DFT results

Task: estimate the RPBE result for chlorine at the Σ5 [001](210) symmetrical tilt grain boundary in fcc iridium (1.21 solute atoms per nm²) (remark: the same calculation in r2SCAN missed its lab check).
Answer: lowest segregation energy E$_{seg}$,min with respect to the most stable solute site in bulk Ir (negative if bound) -1.85 eV